GW (G0W0@HSE06) gives Ta₂O₅ (tantalum oxide) (C2/m) (+2.4% uniaxial strain along [001], other dimensions held) a calculated energy gap of 5.58 eV. In the lab, unstrained Ta2O5 (phase not stated) shows a band gap of 4.0 eV.
TASK predicts that Ba₃CaS₄ (barium calcium sulfide) (Pm3̄m) has a calculated energy gap of 3.69 eV.
PBEsol+SOC gives CeSi (cerium silicide) (Pnma) (-1.6% uniaxial strain along [010]) a calculated energy gap of 0.00 eV. In the lab, unstrained CeSi (FeB type, Pnma) shows a band gap of 0 eV (a metal, no gap).
PBEsol+D3(BJ) gives MgZnS₂ (magnesium zinc sulfide) (P3m1) a calculated energy gap of 2.49 eV.